Calculated properties

According to r2SCAN, an Al vacancy near the interface of SiO2 on the polar faces of Al0.25Ga0.75N (3.1 Å into the Al0.25Ga0.75N from interface 1, the metal face, (0001), of Al0.25Ga0.75N against SiO2, at a site bonded to 4 N) (remark: one site in one model; a metastable level in HSE06; the defect moves or rebonds away from this site; not converged with the cell's size; the same calculation in HSE06 missed its lab check) has an ε(+3/+2) − E_VBM, Al0.25Ga0.75N of 0.63 eV.